Task: estimate the r²SCAN result for HfTi₃N₄ (Cmmm).
Answer: calculated bandgap energy 0.00 eV